a-InGaZnO4 (cooling rate 3 K/ps), O atom (bonded to 1 Ga and 2 Zn; 3.08 Å from the defect) at an O vacancy (charge 0; the missing O was bonded to 1 In, 1 Ga and 2 Zn; nearest metals Ga at 1.7 Å, Zn at 1.7 Å, In at 2.6 Å, Zn at 2.8 Å and Ga at 3.7 Å) by HSE06 on r2SCAN geometries (remark: such values missed their lab check; a learned potential made the glass) -> nuclear quadrupole coupling constant C_Q of ¹⁷O 4.79 MHz
In-Ga-Zn oxide (amorphous, 4:2:3 metal atomic ratio), O atom (bonded to 3 In and 1 Zn at 2.00 to 2.26 Å), pristine structure from quench run 3 by LAK on r2SCAN geometries (remark: such values missed their lab check; a learned potential made the glass) -> nuclear quadrupole coupling constant C_Q of ¹⁷O -2.92 MHz